DFT results

In2AlP2Sb (space group I-4m2) by PW91 → cell volume per atom 27.5 Å³/atom